First-principles data

compound; symmetry; theory; remark; mixing energy relative to ZnGa2O4 and CdGa2O4 in the Imma structure [meV per atom]
ordered Zn0.5Cd0.5Ga2O4; C2/m, monoclinic; PBEsol+D3(BJ); doubtful: it includes the strain energy of another functional's geometry; 11.66